Task: estimate the DFT (PBEsol) result for rhombohedral Mg4S2TeSe in R3m, no. 160 (2/2 superlattice).
Answer: volume 25.9 Å³ per atom

Q: What does DFT (r2SCAN) give for Ga3AlN2SbP in Pm (2 + 2 superlattice)?
A: The volume is 18.0 Å³ per atom.